Relaxed structures from a DFT study of As on N's site at the perfect screw dislocation in BN (F-43m)

They can include metastable forms and reference structures, such as a clean host or a free molecule. Learned potentials proposed many of the starting structures, and made any amorphous part.

The defect in the perfect supercell (AsB288N287), relaxed in r2SCAN:
576
Lattice="13.2641 -12.5055 0 13.2641 12.5055 0 0 0 10.2107" pbc="T T T"
N 13.272 -10.936 0.001
B 14.742 -10.42 0.001
N 10.317 -8.85 0.001
N 14.739 -8.857 0.001
B 11.792 -8.332 0
B 16.21 -8.34 0.001
N 7.368 -6.769 0
N 11.789 -6.771 0
N 16.206 -6.777 0.001
B 13.262 -6.252 0
B 17.677 -6.262 0.001
B 8.842 -6.25 0
N 8.842 -4.688 0
N 13.26 -4.69 0
N 17.673 -4.696 0.003
B 5.896 -4.167 0
B 10.315 -4.168 0
B 14.731 -4.169 0
B 19.143 -4.181 0.01
N 5.898 -2.605 0
N 10.314 -2.607 0
N 14.728 -2.606 0
N 19.089 -2.599 0.045
N 23.658 -2.6 0.032
B 2.955 -2.083 0.001
B 7.37 -2.085 0
B 11.787 -2.086 0
B 16.197 -2.083 0.003
N 2.953 -0.521 0.001
N 7.37 -0.524 0
N 11.788 -0.524 0
N 16.204 -0.519 0.001
N 20.604 -0.457 0.045
N 25.075 -0.51 0.005
B 0.013 0.006 0.003
B 4.425 -0.002 0
B 8.843 -0.004 0
B 13.261 -0.001 0
B 17.676 0.006 0.004
B 22.113 0.02 0.01
N 4.423 1.56 0
N 8.844 1.556 0
N 13.263 1.561 0
N 17.68 1.57 0.001
N 22.108 1.577 0.003
B 5.896 2.078 0.001
B 10.318 2.076 0
B 14.736 2.085 0
B 19.153 2.098 0.003
B 23.586 2.096 0.001
N 5.893 3.637 0.001
N 10.32 3.635 0.002
N 14.737 3.648 0
N 19.156 3.657 0
B 7.368 4.153 0.002
B 11.792 4.162 0.001
B 16.21 4.171 0
B 20.631 4.175 0
N 7.366 5.708 0.005
N 11.794 5.726 0.001
N 16.212 5.734 0
B 8.858 6.207 0.023
B 13.268 6.251 0
B 17.685 6.257 0
N 8.864 7.741 0.032
N 13.271 7.815 0.001
N 17.687 7.818 0
B 10.336 8.323 0.005
B 14.745 8.338 0.001
N 14.75 9.901 0.002
B 11.838 10.422 0.023
B 20.509 -1.997 0.204
B 12.531 -10.418 1.277
N 12.528 -8.856 1.277
N 16.949 -8.86 1.277
B 9.579 -8.331 1.277
B 14.001 -8.336 1.277
N 9.578 -6.77 1.277
N 13.998 -6.774 1.277
N 18.42 -6.779 1.277
B 11.052 -6.251 1.277
B 15.47 -6.255 1.277
B 6.631 -6.248 1.276
N 6.632 -4.687 1.276
N 11.051 -4.689 1.276
N 15.466 -4.692 1.278
N 19.892 -4.695 1.279
B 8.105 -4.167 1.276
B 12.523 -4.169 1.276
B 16.935 -4.17 1.28
B 21.367 -4.182 1.29
N 3.691 -2.604 1.277
N 8.106 -2.606 1.276
N 12.521 -2.607 1.276
N 16.917 -2.604 1.29
N 21.362 -2.599 1.348
B 5.162 -2.084 1.276
B 9.578 -2.086 1.276
B 13.992 -2.085 1.277
B 18.375 -2.082 1.299
B 22.856 -2.077 1.29
N 0.748 -0.518 1.279
N 5.162 -0.522 1.277
N 9.579 -0.525 1.276
N 13.995 -0.521 1.276
N 18.404 -0.508 1.287
N 22.847 -0.515 1.279
B 2.218 0.001 1.277
B 6.634 -0.003 1.277
B 11.052 -0.004 1.276
B 15.468 0.002 1.277
B 19.878 0.044 1.299
B 24.326 0.005 1.277
N 2.215 1.564 1.277
N 6.633 1.558 1.277
N 11.054 1.557 1.277
N 15.471 1.565 1.276
N 19.884 1.592 1.29
N 24.32 1.568 1.277
B 3.687 2.083 1.277
B 8.107 2.076 1.277
B 12.527 2.081 1.276
B 16.944 2.09 1.277
B 21.367 2.098 1.28
N 8.108 3.635 1.279
N 12.529 3.643 1.276
N 16.946 3.652 1.276
N 21.368 3.657 1.278
B 5.158 4.163 1.277
B 9.586 4.15 1.283
B 14.002 4.167 1.276
B 18.419 4.177 1.277
N 9.59 5.702 1.289
N 14.004 5.731 1.276
N 18.421 5.737 1.276
B 6.631 6.242 1.277
B 11.061 6.242 1.281
B 15.477 6.254 1.276
N 11.065 7.808 1.282
N 15.479 7.817 1.277
B 12.54 8.334 1.281
B 16.952 8.339 1.276
N 12.558 9.9 1.289
B 14.02 10.422 1.283
N 13.267 -10.941 2.553
B 14.741 -10.421 2.553
N 10.316 -8.855 2.553
N 14.738 -8.858 2.553
B 11.79 -8.335 2.553
B 16.212 -8.338 2.553
N 7.368 -6.768 2.553
N 11.788 -6.773 2.553
N 16.209 -6.775 2.553
B 13.261 -6.253 2.553
B 17.683 -6.255 2.553
B 8.841 -6.249 2.553
N 8.841 -4.688 2.553
N 13.258 -4.691 2.553
N 17.679 -4.691 2.554
B 5.897 -4.166 2.552
B 10.314 -4.168 2.553
B 14.729 -4.169 2.554
B 19.152 -4.168 2.556
N 5.898 -2.605 2.553
N 10.314 -2.607 2.552
N 14.723 -2.606 2.556
N 19.143 -2.603 2.563
N 23.59 -2.606 2.557
B 2.957 -2.083 2.554
B 7.37 -2.085 2.553
B 11.785 -2.086 2.552
B 16.191 -2.083 2.558
B 20.63 -2.082 2.586
N 2.954 -0.52 2.553
N 7.371 -0.524 2.553
N 11.788 -0.524 2.552
N 16.199 -0.517 2.555
N 20.626 -0.507 2.563
N 25.061 -0.519 2.554
B 0.007 0.002 2.553
B 4.426 0 2.553
B 8.844 -0.004 2.553
B 13.26 -0.001 2.553
B 17.672 0.009 2.557
B 22.104 0.007 2.556
N 4.424 1.562 2.553
N 8.845 1.557 2.553
N 13.262 1.561 2.552
N 17.677 1.573 2.555
N 22.105 1.57 2.554
B 5.897 2.081 2.553
B 10.319 2.075 2.554
B 14.735 2.085 2.552
B 19.15 2.103 2.558
B 23.581 2.088 2.553
N 5.896 3.644 2.553
N 10.321 3.634 2.556
N 14.737 3.648 2.552
N 19.154 3.661 2.555
B 7.371 4.161 2.553
B 11.794 4.162 2.554
B 16.21 4.172 2.552
B 20.63 4.177 2.554
N 7.37 5.725 2.554
N 11.796 5.725 2.555
N 16.212 5.734 2.552
B 8.847 6.24 2.556
B 13.269 6.25 2.554
B 17.685 6.258 2.552
N 8.847 7.807 2.557
N 13.273 7.813 2.555
N 17.688 7.819 2.552
B 10.323 8.333 2.554
B 14.746 8.337 2.554
N 14.752 9.901 2.556
B 11.804 10.422 2.556
B 12.529 -10.42 3.829
N 12.527 -8.857 3.829
N 16.949 -8.859 3.829
B 9.578 -8.333 3.829
B 14.001 -8.337 3.829
N 9.578 -6.771 3.829
N 13.998 -6.774 3.829
N 18.421 -6.776 3.829
B 11.051 -6.252 3.829
B 15.471 -6.254 3.829
B 6.631 -6.247 3.829
N 6.632 -4.687 3.829
N 11.05 -4.69 3.829
N 15.468 -4.691 3.829
N 19.894 -4.692 3.829
B 8.105 -4.167 3.829
B 12.522 -4.169 3.829
B 16.94 -4.168 3.829
B 21.371 -4.173 3.829
N 3.693 -2.604 3.829
N 8.106 -2.606 3.829
N 12.519 -2.607 3.829
N 16.933 -2.604 3.829
N 21.369 -2.604 3.829
B 5.163 -2.084 3.829
B 9.578 -2.086 3.829
B 13.988 -2.085 3.829
B 18.407 -2.081 3.829
B 22.848 -2.083 3.829
N 0.744 -0.52 3.829
N 5.162 -0.522 3.829
N 9.579 -0.525 3.829
N 13.993 -0.521 3.829
N 18.411 -0.513 3.829
N 22.845 -0.518 3.829
B 2.216 0.001 3.829
B 6.635 -0.002 3.829
B 11.053 -0.005 3.829
B 15.465 0.003 3.829
B 19.888 0.013 3.829
B 24.321 0.002 3.829
N 2.214 1.564 3.829
N 6.634 1.56 3.829
N 11.055 1.555 3.829
N 15.469 1.567 3.829
N 19.889 1.578 3.829
N 24.318 1.565 3.829
B 3.687 2.083 3.829
B 8.108 2.078 3.829
B 12.527 2.08 3.829
B 16.941 2.092 3.829
B 21.366 2.092 3.829
N 8.108 3.641 3.829
N 12.53 3.643 3.829
N 16.945 3.654 3.829
N 21.368 3.654 3.829
B 5.159 4.166 3.829
B 9.584 4.158 3.829
B 14.002 4.167 3.829
B 18.418 4.18 3.829
N 9.584 5.722 3.829
N 14.005 5.73 3.829
N 18.42 5.74 3.829
B 6.632 6.249 3.829
B 11.059 6.247 3.829
B 15.478 6.253 3.829
N 11.06 7.812 3.829
N 15.481 7.816 3.829
B 12.535 8.335 3.829
B 16.953 8.339 3.829
N 12.538 9.9 3.829
B 14.012 10.422 3.829
N 13.267 -10.941 5.105
B 14.741 -10.421 5.105
N 10.316 -8.855 5.105
N 14.738 -8.858 5.105
B 11.79 -8.335 5.105
B 16.212 -8.338 5.105
N 7.368 -6.768 5.105
N 11.788 -6.773 5.105
N 16.209 -6.775 5.105
B 13.261 -6.253 5.105
B 17.683 -6.255 5.105
B 8.841 -6.249 5.105
N 8.841 -4.688 5.105
N 13.258 -4.691 5.105
N 17.679 -4.691 5.104
B 5.897 -4.166 5.105
B 10.314 -4.168 5.105
B 14.729 -4.169 5.104
B 19.152 -4.168 5.102
N 5.898 -2.605 5.105
N 10.314 -2.607 5.105
N 14.723 -2.606 5.102
N 19.143 -2.603 5.095
N 23.59 -2.606 5.1
B 2.957 -2.083 5.104
B 7.37 -2.085 5.105
B 11.785 -2.086 5.105
B 16.191 -2.083 5.1
B 20.63 -2.082 5.072
N 2.954 -0.52 5.104
N 7.371 -0.524 5.105
N 11.788 -0.524 5.106
N 16.199 -0.517 5.103
N 20.626 -0.507 5.095
N 25.061 -0.519 5.104
B 0.007 0.002 5.104
B 4.426 0 5.105
B 8.844 -0.004 5.105
B 13.26 -0.001 5.105
B 17.672 0.009 5.101
B 22.104 0.007 5.102
N 4.424 1.562 5.105
N 8.845 1.557 5.104
N 13.262 1.561 5.106
N 17.677 1.573 5.103
N 22.105 1.57 5.104
B 5.897 2.081 5.105
B 10.319 2.075 5.104
B 14.735 2.085 5.105
B 19.15 2.103 5.1
B 23.581 2.088 5.105
N 5.896 3.644 5.105
N 10.321 3.634 5.102
N 14.737 3.648 5.106
N 19.154 3.662 5.102
B 7.371 4.161 5.104
B 11.794 4.162 5.104
B 16.21 4.172 5.105
B 20.63 4.177 5.104
N 7.37 5.725 5.104
N 11.796 5.725 5.103
N 16.212 5.734 5.106
B 8.847 6.24 5.101
B 13.27 6.25 5.104
B 17.685 6.258 5.105
N 8.847 7.807 5.1
N 13.273 7.813 5.103
N 17.688 7.819 5.105
B 10.323 8.333 5.104
B 14.746 8.337 5.104
N 14.752 9.901 5.102
B 11.803 10.422 5.101
N 21.362 -2.6 6.31
B 12.531 -10.418 6.381
N 12.528 -8.856 6.381
N 16.949 -8.86 6.381
B 9.579 -8.331 6.381
B 14.001 -8.336 6.381
N 9.578 -6.77 6.381
N 13.998 -6.774 6.381
N 18.42 -6.779 6.381
B 11.052 -6.251 6.381
B 15.47 -6.255 6.38
B 6.631 -6.248 6.382
N 6.632 -4.687 6.382
N 11.051 -4.689 6.381
N 15.466 -4.692 6.38
N 19.892 -4.695 6.379
B 8.105 -4.167 6.382
B 12.523 -4.169 6.381
B 16.935 -4.17 6.377
B 21.367 -4.182 6.368
N 3.691 -2.604 6.381
N 8.106 -2.606 6.382
N 12.521 -2.607 6.382
N 16.917 -2.604 6.368
B 5.162 -2.084 6.381
B 9.578 -2.086 6.382
B 13.992 -2.085 6.381
B 18.375 -2.082 6.359
B 22.856 -2.077 6.368
N 0.748 -0.518 6.379
N 5.162 -0.522 6.381
N 9.579 -0.525 6.382
N 13.995 -0.521 6.382
N 18.404 -0.508 6.371
N 22.847 -0.515 6.379
B 2.218 0.001 6.38
B 6.634 -0.003 6.381
B 11.052 -0.004 6.382
B 15.468 0.002 6.38
B 19.878 0.044 6.359
B 24.326 0.005 6.38
N 2.215 1.564 6.381
N 6.633 1.558 6.381
N 11.054 1.557 6.381
N 15.471 1.565 6.382
N 19.884 1.592 6.368
N 24.32 1.568 6.381
B 3.687 2.083 6.381
B 8.107 2.076 6.38
B 12.527 2.081 6.382
B 16.944 2.09 6.38
B 21.367 2.098 6.377
N 8.108 3.635 6.379
N 12.529 3.643 6.381
N 16.946 3.652 6.382
N 21.368 3.657 6.38
B 5.158 4.163 6.381
B 9.586 4.15 6.375
B 14.002 4.167 6.382
B 18.419 4.177 6.381
N 9.59 5.702 6.368
N 14.004 5.731 6.381
N 18.421 5.737 6.382
B 6.631 6.242 6.38
B 11.061 6.242 6.377
B 15.477 6.254 6.382
N 11.065 7.808 6.376
N 15.479 7.817 6.381
B 12.54 8.334 6.377
B 16.952 8.339 6.381
N 12.558 9.9 6.368
B 14.02 10.422 6.375
B 20.51 -1.997 7.454
B 19.143 -4.181 7.648
N 19.089 -2.599 7.613
N 23.658 -2.6 7.626
N 20.603 -0.457 7.613
B 22.113 0.02 7.648
B 8.858 6.207 7.635
N 8.864 7.741 7.626
B 11.838 10.422 7.635
N 13.272 -10.936 7.657
B 14.742 -10.42 7.657
N 10.317 -8.85 7.657
N 14.739 -8.857 7.657
B 11.792 -8.332 7.657
B 16.21 -8.34 7.657
N 7.368 -6.769 7.658
N 11.789 -6.771 7.657
N 16.206 -6.777 7.657
B 13.262 -6.252 7.658
B 17.677 -6.262 7.657
B 8.842 -6.25 7.658
N 8.842 -4.688 7.658
N 13.26 -4.69 7.658
N 17.673 -4.696 7.655
B 5.896 -4.167 7.658
B 10.315 -4.168 7.658
B 14.731 -4.169 7.657
N 5.898 -2.605 7.658
N 10.314 -2.607 7.658
N 14.728 -2.606 7.658
B 2.955 -2.083 7.657
B 7.37 -2.085 7.658
B 11.787 -2.086 7.658
B 16.197 -2.083 7.655
N 2.953 -0.521 7.657
N 7.37 -0.524 7.658
N 11.788 -0.524 7.658
N 16.204 -0.519 7.657
N 25.075 -0.51 7.653
B 0.013 0.006 7.655
B 4.425 -0.002 7.657
B 8.843 -0.004 7.658
B 13.261 -0.001 7.658
B 17.676 0.006 7.654
N 4.423 1.56 7.657
N 8.844 1.556 7.657
N 13.263 1.561 7.658
N 17.68 1.57 7.657
N 22.108 1.577 7.655
B 5.896 2.078 7.657
B 10.318 2.076 7.657
B 14.736 2.085 7.658
B 19.153 2.098 7.655
B 23.586 2.096 7.657
N 5.893 3.637 7.657
N 10.32 3.635 7.656
N 14.737 3.648 7.658
N 19.156 3.657 7.658
B 7.368 4.153 7.655
B 11.792 4.162 7.657
B 16.21 4.171 7.658
B 20.631 4.175 7.658
N 7.366 5.708 7.653
N 11.794 5.726 7.657
N 16.212 5.734 7.658
B 13.268 6.251 7.657
B 17.685 6.257 7.658
N 13.271 7.815 7.657
N 17.687 7.818 7.658
B 10.336 8.323 7.652
B 14.745 8.338 7.657
N 14.75 9.901 7.656
B 12.538 -10.407 8.934
N 16.944 -8.867 8.934
N 12.533 -8.849 8.934
B 9.579 -8.331 8.934
B 14.003 -8.333 8.934
N 9.579 -6.77 8.934
N 14 -6.772 8.934
N 18.405 -6.801 8.934
B 11.052 -6.251 8.934
B 15.471 -6.254 8.934
B 6.631 -6.249 8.934
N 19.856 -4.763 8.934
N 6.632 -4.687 8.934
N 11.051 -4.689 8.934
N 15.469 -4.69 8.934
B 21.37 -4.426 8.934
B 8.105 -4.167 8.934
B 12.523 -4.169 8.934
B 16.94 -4.17 8.934
N 3.69 -2.604 8.934
N 8.106 -2.606 8.934
N 12.522 -2.606 8.934
N 16.932 -2.605 8.934
As 21.371 -2.606 8.934
B 5.162 -2.084 8.934
B 9.578 -2.086 8.934
B 13.993 -2.085 8.934
B 18.398 -2.076 8.934
B 23.087 -1.998 8.934
N 0.748 -0.518 8.934
N 5.161 -0.523 8.934
N 9.579 -0.525 8.934
N 13.996 -0.522 8.934
N 18.413 -0.515 8.934
N 22.9 -0.458 8.934
B 2.217 0.001 8.934
B 6.634 -0.003 8.934
B 11.053 -0.004 8.934
B 15.469 0.001 8.934
B 19.88 0.021 8.934
B 24.35 0.041 8.934
N 2.214 1.562 8.934
N 6.633 1.557 8.934
N 11.054 1.557 8.934
N 15.472 1.565 8.934
N 19.89 1.578 8.934
N 24.336 1.59 8.934
B 3.684 2.08 8.934
B 8.107 2.077 8.934
B 12.527 2.081 8.934
B 16.945 2.089 8.934
B 21.368 2.094 8.934
N 8.107 3.635 8.934
N 12.528 3.644 8.934
N 16.946 3.652 8.934
N 21.369 3.655 8.934
B 5.15 4.153 8.934
B 9.584 4.153 8.934
B 14.001 4.168 8.934
B 18.42 4.176 8.934
N 9.588 5.707 8.934
N 14.003 5.731 8.934
N 18.421 5.737 8.934
B 6.604 6.208 8.934
B 11.058 6.242 8.934
B 15.476 6.254 8.934
N 11.062 7.81 8.934
N 15.479 7.817 8.934
B 12.539 8.337 8.934
B 16.952 8.339 8.934
N 12.553 9.901 8.934
B 14.017 10.422 8.934
